DFT results

Task: estimate the r2SCAN+rVV10 result for B2H6 (P2_1/c).
Answer: average B Bader charge 1.90 e and average H Bader charge -0.63 e

Task: estimate the DFT (r2SCAN) result for SrAuIn4 (Pmma).
Answer: average Sr Bader charge 1.36 e, average Au Bader charge -1.10 e and average In Bader charge -0.07 e